First-principles data

Crystal	Symmetry	Functional	Remark	N adsorption energy (RPBE) [eV]
WCoP (tungsten cobalt phosphide)	Pnma	RPBE	−1.48 eV on another face	-0.31